Calculated properties

C1 Na4 O6 Zr1 (C2), (100) surface, film thickness 9.3 Å by PBE0@PBE → electron affinity (EA) 0.95 eV